r2SCAN+rVV10 run on NiFr2H4 (space group I4/mmm, #139), in the Fr2PtH4 lattice (remark: doubtful) finished: hole effective mass (harmonic mean over directions) = 7.361 m₀
DFT (r2SCAN) run on VLiSe2 (space group R3m, #160) finished: hole effective mass (harmonic mean over directions) = 1.259 m₀
mBJ run on BiLaO3 (space group C2/m, #12) finished: hole effective mass (harmonic mean over directions) = 2.683 m₀
DFT (r2SCAN) run on MgBa2N6Si6O6 (space group R-3, #148) finished: hole effective mass (harmonic mean over directions) = 3.081 m₀
AM05 run on GaAlNa2SSe3 (space group P1, #1) finished: hole effective mass (harmonic mean over directions) = 0.613 m₀
MGGAC run on Cd4GeSiO8 (space group P2/m) (remark: doubtful) finished: hole effective mass (harmonic mean over directions) = 2.707 m₀
mTASK run on ScSb3Se4Te2 (space group Cm, #8), -3% uniaxial deformation along [010] finished: hole effective mass (harmonic mean over directions) = 0.620 m₀
AM05 run on AlNa2H5 (space group P4/mmm, #123), +2.4% isotropic strain within the (110) plane finished: hole effective mass (harmonic mean over directions) = 0.939 m₀, strain energy per atom = 2.176 meV/atom, mean in-plane stress σ_∥ (positive = tensile) = 1.136 GPa
DFT-PBEsol run on CuGdSTe (space group R-3m, #166) finished: hole effective mass (harmonic mean over directions) = 0.555 m₀, maximum site-projected spin moment = 6.749 Bohr magnetons
DFT-PBEsol run on Ba2La2Cu2Se3S3 (space group Pm), +4.5% biaxial strain in the (001) plane (remark: doubtful) finished: hole effective mass (harmonic mean over directions) = 1.973 m₀
DFT-PBEsol run on Al2B4As3PSb2 (space group Cm), +3% uniaxial strain along [010] (remark: doubtful: the gap is so narrow that the bands may be inverted) finished: hole effective mass (harmonic mean over directions) = 0.262 m₀
DFT (r2SCAN) run on MgPb2Zn3Te6 (space group Pmm2) finished: hole effective mass (harmonic mean over directions) = 0.597 m₀